{"formula": "YSc4N5", "sg": "No. 12", "case": "(100) facet, 9.4 Å thick film", "xc": "PBE", "ionisation energy [eV]": 3.77}
{"formula": "β-sodium disulfide", "case": "(11-20) facet, 6.8 Å thick film", "xc": "PBE", "calculated band-gap energy [eV]": 1.28}
{"formula": "wolframite-type ScTaO4", "sg": "P2/c", "case": "(001) surface, 5.2 Å film", "xc": "PBEsol", "calculated band-gap energy [eV]": 2.95}
{"formula": "TaWMo2P4", "sg": "Amm2", "case": "S substituting for P (next to 3 Mo, 1 Ta and 2 W), 25% S", "xc": "PBE", "DOS near EF (about ±0.4 eV) [states/eV per atom]": 0.475}
{"formula": "Ta2Ag3W3", "sg": "R-3m", "xc": "LDA", "remark": "doubtful: it includes the strain energy of another functional's geometry", "mixing enthalpy with respect to Im-3m Ta5W3 and Im-3m Ag5W3 [meV per atom]": 131.8}
{"formula": "ordered Ta0.5Nb0.5Ru", "sg": "No. 10", "case": "(100) facet, 13.5 Å thick film", "xc": "PBEsol", "average nearest-neighbour interatomic distance [Å]": 2.630, "z_max − z_min of the slab's atomic positions [Å]": 11.40, "shortest nearest-neighbor distance [Å]": 2.527}
{"formula": "gallium(III) sulfide (Ga2S3)", "sg": "No. 167", "xc": "PBE", "formation energy [eV atom⁻¹]": -0.50, "experiment": "Ga2S3 (Cc): formation enthalpy -122.8 kcal/mol (298 K)"}
{"formula": "silicon-I", "case": "(001) facet, film thickness: 5.4 Å, termination: H", "xc": "PET-MAD-S 1.6 (machine-learned potential)", "excess energy per unit surface area vs. the bulk and free H2 molecules [J/m^2]": 0.606}
{"formula": "LiTi3S6", "sg": "No. 164", "case": "Hf_{Ti} (site 2 of 2), 1 out of 9", "xc": "PBE+D3(BJ)", "remark": "doubtful", "DOS near EF (about ±0.4 eV) [states/eV per atom]": 0.352}
{"formula": "In3Ga3S3Te2Se", "case": "2D sheet", "xc": "PET-OMAD-S (machine-learned potential)", "remark": "doubtful: the cell and its end members may not have kept one structure", "enthalpy of mixing from the two-dimensional end members InGaSSe and InGaSTe of the same structure type [meV per atom]": -3.055}
{"formula": "zirconium disulfide (ZrS2)", "sg": "No. 14", "case": "(010) facet, 12.7 Å thick film", "xc": "vdW-DF-cx", "EA [eV]": 3.22}
{"formula": "Mg2Mo3O8", "sg": "No. 186", "xc": "RPBE", "remark": "doubtful: it includes the strain energy of another functional's geometry", "formation energy [eV atom⁻¹]": -2.06}
{"formula": "ordered Ge0.25Sn0.75O2", "sg": "No. 71", "case": "Cl_{O} (site 3 of 3), 1 out of 16", "xc": "r²SCAN+rVV10", "remark": "doubtful: it includes the strain energy of another functional's geometry", "substitution energy [eV]": 4.46}
{"formula": "NbWTe4", "sg": "P-6m2", "case": "As substituting for Te (next to 3 W), 1 in 16", "xc": "r²SCAN", "remark": "doubtful: it includes the strain energy of another functional's geometry", "substitution energy [eV]": 0.68}
{"formula": "diiron silicide (Fe2Si)", "sg": "No. 164", "case": "(10-10) facet, 13.6 Å thick film", "xc": "LDA", "magnetization M [μB/atom]": 0.91}
{"formula": "BaSrScTaO6", "sg": "No. 216", "xc": "PBEsol", "remark": "doubtful: the cell and its end members may not have kept one structure", "mixing enthalpy with respect to Fm-3m Ba2ScTaO6 and Fm-3m Sr2ScTaO6 [meV per atom]": 4.478}
{"formula": "BiSb3Se3Te3", "sg": "Cm", "case": "sheet, 1 layer", "xc": "PBE0@PBE", "calculated lowest direct bandgap [eV]": 1.919}
{"formula": "ordered Sn0.5Si0.5O2", "sg": "No. 14", "xc": "HSE06@PBE", "calculated band-gap energy [eV]": 3.65}
{"formula": "ordered Si0.25Ge0.75SSe", "sg": "No. 1", "xc": "PET-OMAD-S+D3(BJ) (machine-learned potential)", "shear modulus (VRH average) [GPa]": 17.79, "polycrystalline Young's modulus (Hill) [GPa]": 43.50, "ω_max(Γ) of the simulation cell [cm^-1]": 519.2, "mixing enthalpy with respect to Pc GeSSe and Pc SiSSe [meV per atom]": -7.964, "Poisson's ratio (Hill)": 0.222, "longitudinal sound velocity vl (polycrystalline) [km s⁻¹]": 3.434}
{"formula": "tungsten trisulfide (WS3)", "sg": "No. 130", "case": "2D sheet, layer count 1", "xc": "PBE+rVV10L", "EA [eV]": 4.68}
{"formula": "zinc-blende CdSe", "sg": "F-43m", "case": "(110) surface, 6.6 Å film", "xc": "MS2", "EA [eV]": 4.02, "experiment": "CdSe (P63mc): electron affinity 4.95 eV (approximate value)"}
{"formula": "titanium dioxide (TiO2)", "case": "(100)-cut slab, ca. 14 Å thick", "xc": "PBEsol", "unit cell dimension a [Å]": 2.943, "lattice parameter b [Å]": 4.594, "average nearest-neighbour interatomic distance [Å]": 1.870, "geometric thickness (center to center of the outermost atoms) [Å]": 13.42}
{"formula": "titanium monoselenide (TiSe)", "sg": "No. 62", "case": "(001) facet, 9.4 Å thick film", "xc": "r²SCAN", "work function φ [eV]": 3.98}
{"formula": "cinnabar CdTe", "sg": "P3121", "case": "(10-10) surface, 5.2 Å film", "xc": "PBEsol", "EA [eV]": 4.73, "experiment": "CdTe (zinc blende, F-43m): electron affinity 4.28 eV (300 K)"}